Computed values

CdInPSe (R3m), on the lattice of CdInPS; r²SCAN; average nearest-neighbor distance ⟨dNN⟩: 2.521 Å; mean distance d_avg of the 4 nearest atoms from the Se site: 2.609 Å
tetragonal Al2GaN3 (I4/mmm), +1.6% equibiaxial strain in (001), other strain components zero; r²SCAN; average nearest-neighbor distance ⟨dNN⟩: 2.030 Å; shortest Ga–X distance (X in the first shell): 2.084 Å; first-shell Ga bond distance (max.): 2.088 Å
tetragonal Al4InP3As2 (I-4m2), at the lattice parameters of InGa4P3As2; r²SCAN; average nearest-neighbor distance ⟨dNN⟩: 2.418 Å; mean distance d_avg of the 4 nearest atoms from the Al site: 2.401 Å
rhombohedral AlCoIrTa (R3m), -3% equibiaxial strain in (110), other strain components zero; r²SCAN; average nearest-neighbor distance ⟨dNN⟩: 2.566 Å; shortest Ir–X distance (X in the first shell): 2.570 Å; first-shell Ir bond distance (max.): 2.624 Å
rhombohedral ordered Cd0.6Mg0.4Se (R3m), under +2.4% shear between [1-100] and [11-20]; HSE; average nearest-neighbor distance ⟨dNN⟩: 2.612 Å; shortest Mg–X distance (X in the first shell): 2.576 Å; first-shell Mg bond distance (max.): 2.613 Å
triclinic Sb2OSeS (P1); HSE; average nearest-neighbor distance ⟨dNN⟩: 2.302 Å; average first-shell bond length around the Sb site: 2.389 Å
BaSn2Te3 (P-3m1), on the lattice of SrSn2Te3; r²SCAN; average nearest-neighbor distance ⟨dNN⟩: 3.220 Å; mean distance d_avg of the 6 nearest atoms from the Ba site: 3.411 Å
monoclinic ScInGe2O7 (C2), at the lattice parameters of YScGe2O7; r²SCAN; average nearest-neighbor distance ⟨dNN⟩: 1.825 Å; mean distance d_avg of the 6 nearest atoms from the In site: 2.222 Å
tetragonal Sr2K2AsP (P-4m2), at the lattice parameters of K2Ba2AsP; r²SCAN; average nearest-neighbor distance ⟨dNN⟩: 3.330 Å; mean distance d_avg of the 10 nearest atoms from the Sr site: 3.654 Å
Ag2GaBSSe3 (P1), +2% biaxial strain in the (001) plane, other dimensions held; r²SCAN; average nearest-neighbor distance ⟨dNN⟩: 2.214 Å; shortest Ag–X distance (X in the first shell): 2.533 Å; first-shell Ag bond distance (max.): 2.802 Å
MgIn2SnN4 (I-42m), on the lattice of MgGa2SnN4; r²SCAN; average nearest-neighbor distance ⟨dNN⟩: 1.985 Å; mean distance d_avg of the 4 nearest atoms from the In site: 2.056 Å
cubic WNb3O8 (Pm-3m), uniaxial strain ∥ [111]: +2.4%, transverse dimensions constant; r²SCAN; average nearest-neighbor distance ⟨dNN⟩: 2.130 Å; shortest W–X distance (X in the first shell): 2.114 Å; first-shell W bond distance (max.): 2.131 Å
cubic AgAuNi2 (Fm-3m), at the lattice parameters of Ni2AuSn; r²SCAN; average nearest-neighbor distance ⟨dNN⟩: 2.658 Å; mean distance d_avg of the 8 nearest atoms from the Ag site: 2.658 Å
rhombohedral BiLi2NaCl6 (R3), at the lattice parameters of NaLi2BiBr6; HSE; average nearest-neighbor distance ⟨dNN⟩: 2.564 Å; mean distance d_avg of the 4 nearest atoms from the Cl site: 2.876 Å
VPd2Ag (I4/mmm), on the lattice of VPd2Cu; GGA-PBEsol; average nearest-neighbor distance ⟨dNN⟩: 2.650 Å; mean distance d_avg of the 12 nearest atoms from the Ag site: 2.662 Å
trigonal ZrSi2O6 (P-31m), at the lattice parameters of ZrGe2O6; r²SCAN; average nearest-neighbor distance ⟨dNN⟩: 1.877 Å; mean distance d_avg of the 6 nearest atoms from the Si site: 1.837 Å
tetragonal GaLiS2 (I-42d); HSE (remark: doubtful: two programs disagree under PBEsol); average nearest-neighbor distance ⟨dNN⟩: 2.322 Å; unit-cell parameter a: 5.574 Å; mean distance d_avg of the 4 nearest atoms from the Li site: 2.428 Å
orthorhombic Ta2O5 (Cmmm), under +1.2% shear between [100] and [010]; GGA-PBEsol; average nearest-neighbor distance ⟨dNN⟩: 1.934 Å; shortest Ta–X distance (X in the first shell): 1.903 Å; first-shell Ta bond distance (max.): 2.194 Å
tetragonal CdK2SiTe4 (I-42m), under +3.6% shear between [110] and [001]; r²SCAN; average nearest-neighbor distance ⟨dNN⟩: 2.838 Å; shortest Cd–X distance (X in the first shell): 2.869 Å; first-shell Cd bond distance (max.): 2.875 Å
cubic Al3Ti, uniaxial strain ∥ [110]: +1%, transverse dimensions constant; r²SCAN; average nearest-neighbor distance ⟨dNN⟩: 2.797 Å; shortest Ti–X distance (X in the first shell): 2.797 Å; first-shell Ti bond distance (max.): 2.825 Å
tetragonal CuIrAg4 (I422), at the lattice parameters of Mg4IrCu; r²SCAN; average nearest-neighbor distance ⟨dNN⟩: 2.715 Å; mean distance d_avg of the 15 nearest atoms from the Ag site: 3.134 Å
trigonal Zn5CdO6 (P31m), at the lattice parameters of MgZn5O6; r²SCAN; average nearest-neighbor distance ⟨dNN⟩: 1.949 Å; mean distance d_avg of the 4 nearest atoms from the Cd site: 2.156 Å
AuMgCuZn (F-43m), on the lattice of AuAgCuZn; r²SCAN; average nearest-neighbor distance ⟨dNN⟩: 2.686 Å; mean distance d_avg of the 8 nearest atoms from the Mg site: 2.686 Å
tetragonal Y2NBi (P4/nmm), +2% equibiaxial strain in (110), other strain components zero; r²SCAN; average nearest-neighbor distance ⟨dNN⟩: 2.512 Å; shortest Bi–X distance (X in the first shell): 3.215 Å; first-shell Bi bond distance (max.): 3.951 Å
triclinic SnCa4N4 (P-1), at the lattice parameters of Ca4TiN4; r²SCAN; average nearest-neighbor distance ⟨dNN⟩: 2.193 Å; mean distance d_avg of the 4 nearest atoms from the Sn site: 2.079 Å
cubic TaAlPb2O6 (Fm-3m), -3% equibiaxial strain in (001), other strain components zero; HSE; average nearest-neighbor distance ⟨dNN⟩: 2.046 Å; shortest O–X distance (X in the first shell): 1.853 Å; first-shell O bond distance (max.): 1.983 Å
orthorhombic Al3PtHf2 (Cmmm), at the lattice parameters of Ti2PtAl3; r²SCAN; average nearest-neighbor distance ⟨dNN⟩: 2.718 Å; mean distance d_avg of the 12 nearest atoms from the Hf site: 2.808 Å
BaSrSn2N4 (I-4), +1% uniaxial strain along [110], other dimensions held; r²SCAN; average nearest-neighbor distance ⟨dNN⟩: 2.232 Å; shortest Ba–X distance (X in the first shell): 2.734 Å; first-shell Ba bond distance (max.): 2.734 Å
tetragonal InAgSe2, uniaxial strain ∥ [110]: -4.5%, transverse dimensions constant; HSE; average nearest-neighbor distance ⟨dNN⟩: 2.585 Å; shortest Se–X distance (X in the first shell): 2.573 Å; first-shell Se bond distance (max.): 2.627 Å
orthorhombic As2S3 (Pnma), at the lattice parameters of Sb2S3; r2SCAN+D3(BJ); average nearest-neighbor distance ⟨dNN⟩: 2.288 Å; average first-shell bond length around the As site: 2.492 Å
In2Ga2NSb3 (P3m1), +1.2% shear strain between [11-20] and [0001]; r²SCAN; average nearest-neighbor distance ⟨dNN⟩: 2.475 Å; shortest In–X distance (X in the first shell): 2.144 Å; first-shell In bond distance (max.): 2.476 Å
B2 NiAl (Pm-3m), +3% shear strain between [110] and [001]; r²SCAN; average nearest-neighbor distance ⟨dNN⟩: 2.444 Å; shortest Ni–X distance (X in the first shell): 2.444 Å; first-shell Ni bond distance (max.): 2.514 Å